Calculated properties

Calculations on Mg₂O₃RuSr₃ [P4/nmm] with r2SCAN+rVV10 yield an average volume per atom of 16.8 Å^3/atom.

Calculations on As₂Cd [I4₁22] with HSE06+D3 yield an average volume per atom of 23.9 Å^3/atom.

Calculations on C₂₁Sc₁₇Ta₄Ti₄ [P1̄] with r²SCAN yield a shear modulus G of 116 GPa and a Young's modulus of 276 GPa.

With r²SCAN, we obtain for Ni₂P₂Sc [I4/mmm] an average volume per atom of 12.9 Å^3/atom.

With r²SCAN, we obtain for the (120) BiLa₄NOSn surface [Pmn2₁] a non-dissociative NH₃ adsorption energy with the r2SCAN functional of -0.96 eV.

With r2SCANh, we obtain for WN2 [P6422] a net spin moment of 0.00 Bohr magnetons per atom.

With r²SCAN, we obtain for the (110) Al₃Si surface [Pm3̄m] a workfunction of 4.22 eV.

Calculations on the (101) Cu₂LiSe₂ surface [P4̄2₁m] with r²SCAN yield an E_surf of 0.42 J/m2.